Simulation summary

Compound & Space group & System & Theory & Result \\
\hline
LuIn & P4/mmm, tetragonal & - & optPBE-vdW & electronic density of states near the Fermi level (within about 0.4 eV) 0.750 states/eV per atom \\
HfTi$_5$W$_2$Zn$_4$ & I4/mmm, tetragonal & - & PBEsol & electronic density of states near the Fermi level (within about 0.4 eV) 0.845 states/eV per atom; Hill shear modulus 60.41 GPa; polycrystalline Young's modulus (Hill) 158.6 GPa; elastic constant C$_{11}$ 255.1 GPa; elastic constant C$_{12}$ 80.94 GPa; elastic constant C$_{13}$ 110.2 GPa \\
Ag$_4$O$_3$ & I4$_1$/amd, tetragonal & - & WC & electronic density of states near the Fermi level (within about 0.4 eV) 0.427 states/eV per atom \\
TiVC & I41md & - & r²SCAN-L & electronic density of states near the Fermi level (within about 0.4 eV) 0.705 states/eV per atom \\
rhombohedral perovskite LaCuO$_3$ & - & - & WC & electronic density of states near the Fermi level (within about 0.4 eV) 0.273 states/eV per atom \\
In$_5$N$_2$PSbAs & Cm, monoclinic & - & r²SCAN & electronic density of states near the Fermi level (within about 0.4 eV) 0.091 states/eV per atom; enthalpy of mixing ΔH$_{mix}$ from the Cm end members In$_5$N$_2$PAs$_2$ and In$_5$N$_2$PSb$_2$ 0.321 meV/atom \\
Fe2CuPt & P4/mmm & - & PBEsol & electronic density of states near the Fermi level (within about 0.4 eV) 0.707 states/eV per atom; near-E$_F$ spin polarization -42.27 %; Γ-point frequency of the computational cell's topmost phonon branch 272.6 cm-1; largest local magnetic moment (spin contribution) 2.819 μ_B \\
LuScIn4S8 & C2/m & -2% biaxial strain in the (010) plane & r²SCAN & electronic density of states near the Fermi level (within about 0.4 eV) 0.383 states/eV per atom; elastic strain energy 4.399 meV/atom; ⟨σ$_∥$⟩ (tension positive) -1.417 GPa \\
CaVNiSb2 & F222 & - & r²SCAN & electronic density of states near the Fermi level (within about 0.4 eV) 0.497 states/eV per atom; near-E$_F$ spin polarization 9.27 %; Γ-point frequency of the computational cell's topmost phonon branch 278.4 cm-1; largest local magnetic moment (spin contribution) 2.074 μ_B \\
ZrPd$_8$ & I4/mmm, tetragonal & - & r²SCAN & electronic density of states near the Fermi level (within about 0.4 eV) 0.837 states/eV per atom; Γ-point frequency of the computational cell's topmost phonon branch 195.4 cm-1 \\
Cu$_2$SnSeTe$_2$ & Cmc2$_1$, orthorhombic & - & LDA & electronic density of states near the Fermi level (within about 0.4 eV) 0.336 states/eV per atom \\
HfZr$_2$Ti$_3$Nb$_3$Ga$_3$ & Cmm2, orthorhombic & - & rVV10 & electronic density of states near the Fermi level (within about 0.4 eV) 1.085 states/eV per atom \\
VNi$_3$ & Fmmm, orthorhombic & - & HSE06 & electronic density of states near the Fermi level (within about 0.4 eV) 0.403 states/eV per atom; Γ-point frequency of the computational cell's topmost phonon branch 301.6 cm-1 \\
TaVAl & Imma, orthorhombic & - & r²SCAN & electronic density of states near the Fermi level (within about 0.4 eV) 0.758 states/eV per atom \\
WVGe & P4/nmm, tetragonal & - & r²SCAN+D3(BJ) & electronic density of states near the Fermi level (within about 0.4 eV) 0.675 states/eV per atom \\
ErSc$_3$In$_2$N$_6$ & P3m1, trigonal & - & PBEsol & electronic density of states near the Fermi level (within about 0.4 eV) 0.448 states/eV per atom; near-E$_F$ spin polarization -94.11 %; largest local magnetic moment (spin contribution) 2.781 μ_B \\
MgCd$_2$Ti$_3$Ru$_3$Ir$_3$ & Imm2, orthorhombic & - & PBEsol & electronic density of states near the Fermi level (within about 0.4 eV) 0.810 states/eV per atom; Hill shear modulus 77.74 GPa; polycrystalline Young's modulus (Hill) 207.8 GPa; Γ-point frequency of the computational cell's topmost phonon branch 352.7 cm-1; enthalpy of mixing ΔH$_{mix}$ from the F-43m end members MgTiRuIr and CdTiRuIr -4.400 meV/atom; isotropic Poisson ratio (VRH) 0.336 \\
SrLuCo$_4$Ge$_4$ & Cmmm, orthorhombic & - & AM05 & electronic density of states near the Fermi level (within about 0.4 eV) 0.687 states/eV per atom; enthalpy of mixing ΔH$_{mix}$ from the I4/mmm end members LuCo$_2$Ge$_2$ and SrCo$_2$Ge$_2$ 25.78 meV/atom \\
Ba$_3$Lu$_2$O$_7$ & I4/mmm, tetragonal & - & LDA & electronic density of states near the Fermi level (within about 0.4 eV) 0.923 states/eV per atom \\
CrPd$_4$Au & Pmmm, orthorhombic & - & HISS & electronic density of states near the Fermi level (within about 0.4 eV) 0.390 states/eV per atom; near-E$_F$ spin polarization 6.67 %; largest local magnetic moment (spin contribution) 3.736 μ_B \\
La$_3$Zn$_2$ & I4/mmm, tetragonal & - & SOGGA & electronic density of states near the Fermi level (within about 0.4 eV) 0.981 states/eV per atom \\
HfZrMoN3 & P63mc & - & LDA & electronic density of states near the Fermi level (within about 0.4 eV) 0.437 states/eV per atom \\
Ba6InGaO10 & I-42m & - & PBEsol & electronic density of states near the Fermi level (within about 0.4 eV) 1.051 states/eV per atom \\
CuAsSe & Pnma, orthorhombic & - & AM05 & electronic density of states near the Fermi level (within about 0.4 eV) 0.151 states/eV per atom \\
NiAu$_5$Pd$_2$ & C222, orthorhombic & - & r²SCAN & electronic density of states near the Fermi level (within about 0.4 eV) 0.796 states/eV per atom; Γ-point frequency of the computational cell's topmost phonon branch 192.6 cm-1; enthalpy of mixing ΔH$_{mix}$ from the I4/mmm end members Ni$_3$Pd and Au$_3$Pd 61.82 meV/atom \\
BaSrIn$_2$Al$_2$ & P4mm, tetragonal & - & HSE12 & electronic density of states near the Fermi level (within about 0.4 eV) 0.200 states/eV per atom \\
Y$_2$ScPt$_6$Pd$_3$ & C2/m, monoclinic & biaxially strained by -1.5% in the (010) plane & LDA & electronic density of states near the Fermi level (within about 0.4 eV) 0.686 states/eV per atom \\
Nb$_{10}$MnRe & I4/mmm, tetragonal & - & WC & electronic density of states near the Fermi level (within about 0.4 eV) 0.981 states/eV per atom \\
Cu$_2$SiO$_4$ & I-42d, tetragonal & - & r²SCAN & electronic density of states near the Fermi level (within about 0.4 eV) 0.378 states/eV per atom; near-E$_F$ spin polarization -81.46 %; largest local magnetic moment (spin contribution) 0.698 μ_B \\
ZrVN2 & P-6 & - & r²SCAN & electronic density of states near the Fermi level (within about 0.4 eV) 0.448 states/eV per atom \\
Ga6N2P3As & P3m1 & +3% biaxial strain in the (0001) plane & r²SCAN & electronic density of states near the Fermi level (within about 0.4 eV) 0.046 states/eV per atom; elastic strain energy 19.86 meV/atom; ⟨σ$_∥$⟩ (tension positive) 5.735 GPa \\
Sc$_9$Hf$_2$Zr & Immm, orthorhombic & uniaxial strain ε = -0.75% along [010] & HSEsol & electronic density of states near the Fermi level (within about 0.4 eV) 1.199 states/eV per atom; elastic strain energy 0.150 meV/atom; uniaxial stress (tension positive) -0.328 GPa \\